DFT results

amorphous SiO2 with 4.1 OH per nm², reaction Mo(CO)6 → Mo(CO)5* + CO at a full inhibitor layer of 2,2,6,6-tetramethyl-3,5-heptanedione (enol) (bound by Hthd + OH* → C11H19O2* + H2O; 1.4 per nm²), 1.45 nm² cell / r2SCAN+rVV10 (remark: an unconfirmed saddle; one patch of a glass that a learned potential made; the reference layer relaxed to a lower form; the slab has a lower form) / Bader charge of the reacting O atom at the transition state -1.47 e / Bader charge of the reacting Mo atom at the transition state 1.43 e / Bader charge of the reacting C atom at the transition state 1.19 e